Computed values

With r²SCAN+rVV10, we obtain for C6H7AuN4 (#2) a d_NN(N–H) of 1.04 Å, a d_NN(C–H) of 1.07 Å, a d_NN(C–N) of 1.16 Å and a d_NN(Au–C) of 1.97 Å.

Calculations on Co2FeSnO6 (#146) with r²SCAN+U yield a d_NN(Co–O) of 1.94 Å, a d_NN(Fe–O) of 1.98 Å and a d_NN(Sn–O) of 2.02 Å.

Calculations on Zr2Ni2Ge (P4/mbm) with r2SCAN yield a NN Ni–Ni separation of 2.44 Å, a d_NN(Zr–Ni) of 2.57 Å and a d_NN(Ni–Ge) of 2.70 Å.

With r²SCAN+rVV10, we obtain for C5H8F4N2O (#15) a d_NN(C–H) of 1.09 Å, a d_NN(N–F) of 1.41 Å, a d_NN(C–O) of 1.45 Å and a NN C–C separation of 1.52 Å.